Computed values

| compound | space group | method | elastic modulus C44 [GPa] | VRH Poisson's ratio | longitudinal sound speed in the polycrystalline material [km s⁻¹] | polycrystalline transverse sound velocity [km s⁻¹] | θD from elastic constants [K] |
|---|---|---|---|---|---|---|---|
| intermetallic K4CdBi2 | #166 | PET-MAD-S 1.6 (machine-learned potential) | 1.61 | 0.311 | 2.331 | 1.222 | 113.0 |